adsorbate-free Mo (110) facet, surface Mo atom (bonded to 10 Mo, and to B of the adsorbate; level with the adsorbate-free surface's top heavy atom) beside the adsorbed product of the step BH3 → BH2* + H*, at a coverage of 0.89/nm²; r2SCAN ΔSCF on r2SCAN+rVV10 geometries (remark: its lab check passed, but had no case like this; the product may have lower forms); core-level Mo 3d5/2 binding energy (from the Fermi level, calibrated to one measured line): 227.74 eV; core-level Mo 3d5/2 binding-energy shift (relative to the substrate's own line): -0.16 eV; initial-state part of the Mo 3d5/2 shift (relative to the substrate's own line): -0.02 eV; final-state (screening) part of the Mo 3d5/2 shift (relative to the substrate's own line): -0.14 eV